| Formula | Case | Method | Remark | net per-cycle Ir growth at 300 °C [atoms/nm²] | net per-cycle Ir growth at 400 °C [atoms/nm²] |
|---|---|---|---|---|---|
| thermal ALD Ir on Ir(100) (metal precursor Ir(MeCp)(COD), reactant gas H2O) | doses: 10 Pa for 2 s then 100 Pa for 10 s, with 5 s purges, cod: 1,5-cyclooctadiene | a mean-field microkinetic model on optB88-vdW//rev-vdW-DF2 (worse than guessing on published processes) | this model missed its lab check; the model has no sink for the precursor's carbon, so any that stays limits growth; self-limited growth | 1.5 | 1.5 |